DFT-HSE06 predicts that a neutral Sr vacancy in Sr2Pd3AuGa4 [P-4m2] (30-atom cell, from the pure elements) (remark: doubtful: it includes the strain energy of another functional's geometry) has a ΔEf of 3.1 eV.
DFT-PBEsol gives the (110) surface plane of ordered HgS0.5Te0.5 [I-42d] (d_slab = 6.6 Å) an electron affinity χ of 4.4 eV.
DFT-PBEsol predicts that Ti substituting for Hf (site 2 of 2) in Hf2ZrVN4 [R3m] (1 in 8) (remark: doubtful: the cells may differ in a second way, such as a distortion that only some of them made, so their differences needn't come from the stated change) has an a of 3.131 Å, a lattice parameter c of 30.22 Å, a ⟨dNN⟩ (dopant site, 6-fold coordination) of 2.196 Å and a relative variation of the volume per atom of -0.826 %.
MACE-MPA-0 (machine-learned potential) gives LaCa4Sr2 [P3m1] a Hill-averaged shear modulus GH of 8.50 GPa, a VRH-averaged elastic modulus E of 22.00 GPa, an elastic tensor component C11 of 32.21 GPa, an elastic tensor component C12 of 15.63 GPa, an elastic tensor component C13 of 6.73 GPa and an elastic tensor component C33 of 37.25 GPa.
DFT-r2SCAN gives P_Sb (site 4 of 4) in GaIn5As2Sb4 [Pm] (on 1 of 8 sublattice sites) a substitutional energy of -0.1 eV.
MACE-MPA-0 (machine-learned potential) predicts that Ga3AlInBP6 [Cm] has an enthalpy of formation of -0.3 eV atom⁻¹.
DFT-PBEsol gives In substituting for Mo (site 2 of 2) in Mo2Si5C7 [R3m] (12.5% In) a density of states N(E) averaged over approximately EF ± 0.4 eV of 0.240 states/eV per atom.
GAM gives the (10-11) surface of Li2CaAg2P2 [R-3m] (10.9 Å film) an ionization potential of 3.6 eV.